First-principles data

[DFT (r2SCAN)] Pd4CuAu (P4/mmm, tetragonal): average interband contribution to Im(ε) in the 800–2500 nm range = 41